First-principles data

[HSE06] WC-type NbN (P-6m2), +1.5% shear strain between [0001] and [11-20]: density of states within about 0.2 eV of the Fermi level = 0.027 states/eV per atom
[LDA] Mg7Li (P-6m2): density of states within about 0.2 eV of the Fermi level = 0.375 states/eV per atom
[MS-B86bl] Co7Fe (Fm-3m, no. 225), +2% isotropic strain within the (001) plane: density of states within about 0.2 eV of the Fermi level = 0.558 states/eV per atom, spin polarisation near the Fermi level = -53.96 %, largest spin moment on one atom = 2.842 μB, energy relative to the unstrained cell = 5.450 meV/atom, mean in-plane stress, positive in tension = 3.957 GPa
[vdW-DF-cx] MnMgSTe (P4/mmm, no. 123) (remark: not the ground state): density of states within about 0.2 eV of the Fermi level = 0.303 states/eV per atom, mean Fermi velocity = 4.112 10⁵ m/s, spin polarisation near the Fermi level = -33.83 %, largest spin moment on one atom = 4.144 μB
[HSE03] InAg4Ba2Ge3 (P-4m2, no. 115), lattice fixed to that of Ba2Ag4InSn3: density of states within about 0.2 eV of the Fermi level = 0.500 states/eV per atom
[r²SCAN] LaLiCu2Ni2 (P-3m1), +2% biaxial strain in the (10-10) plane, other dimensions held: density of states within about 0.2 eV of the Fermi level = 0.549 states/eV per atom, energy relative to the unstrained cell = 6.079 meV/atom, mean in-plane stress, positive in tension = 3.211 GPa
[HSE06] Fe2Y4Mg3 (P2/m, no. 10) (remark: doubtful: it relaxed to a cell whose proportions differ from the given one's by over 8%): density of states within about 0.2 eV of the Fermi level = 0.532 states/eV per atom, spin polarisation near the Fermi level = -0.91 %, largest spin moment on one atom = 3.031 μB
[HSE12s] TaNb2W4Cu (R-3m): density of states within about 0.2 eV of the Fermi level = 0.473 states/eV per atom
[SG4] Mo6W (C2/m, no. 12): density of states within about 0.2 eV of the Fermi level = 0.615 states/eV per atom
[PBEsol] CuLi8 (C2/m, no. 12): density of states within about 0.2 eV of the Fermi level = 0.435 states/eV per atom
[PBEsol+SOC] Ga2V6C (I4/mmm, no. 139): density of states within about 0.2 eV of the Fermi level = 0.841 states/eV per atom
[r²SCAN] AlLuSi2 (P-3m1, no. 164): density of states within about 0.2 eV of the Fermi level = 0.244 states/eV per atom, shear modulus (Hill average) = 41.99 GPa, Young's modulus (Hill average) = 108.7 GPa, elastic constant C11 = 153.6 GPa, elastic constant C12 = 83.31 GPa, elastic constant C13 = 51.65 GPa